compound	system	method	solution energy of Ge on the Si site [eV]	heat of solution of germanium on the silicon sublattice at the solubility limit [eV]	volume change per Ge atom substituting for Si [Å³]	Ge–vacancy binding energy for Ge on the Si site [eV]
beta-ZrSi	dilute Ge dopant	r2SCAN	-0.96	0.08	2.0	0.25